First-principles data

Calculations on monoclinic Cs3Bi7Se12 (Cm, no. 8) with r2SCAN+rVV10 yield a me* of 0.28 m_0.
Calculations on MgCuAs2 (Fmmm) with r2SCAN meta-GGA yield a Re(ε) at 633 nm of -3.5 and an ε2 at 633 nm of 8.0.
Calculations on Ta4Nb5In (P4/mmm) with r2SCAN meta-GGA yield a density of states at the Fermi energy of 0.99 per eV per atom.
Calculations on triclinic K2NbBrCl6 (P1, no. 1) with r2SCAN+rVV10 shifted to the HSE06 gap yield a theoretical absorption onset energy minus bandgap of 0.00 eV, a threshold energy for direct absorption of 10 per micrometer of 1.73 eV, an α at 589 nm (direct transitions only) of 14 per μm and a theoretical maximum power conversion efficiency of a 0.5 μm thick solar cell from direct absorption of 23.5 %.
With r2SCAN meta-GGA, we obtain for CaCuGe (P63/mmc) a magnitude of CQ(Cu) of 25.1 MHz, a highest Cu NQR frequency of 12.5 MHz, a Ge-site Vzz of 3.34 ×10²¹ V/m², a Ge-site field-gradient asymmetry parameter of 0.00, a magnitude of CQ(Ge) of 15.8 MHz and a highest Ge NQR frequency of 2.64 MHz.
With r2SCAN+rVV10, we obtain for monoclinic C15H18NOP (P21, no. 4) a V/N of 9.3 Å³ per atom.
Calculations on Sr2Fe2Ge2N (C2/m) with r2SCAN meta-GGA yield an avg. Bader charge (Sr) of 1.39 e, an avg. Bader charge (Fe) of 0.42 e, an avg. Bader charge (Ge) of -1.06 e and an avg. Bader charge (N) of -1.52 e.
Calculations on orthorhombic Sc6NiPt5 (Cmmm, no. 65) with r2SCAN meta-GGA yield a formation energy from the elements of -1.17 eV per atom.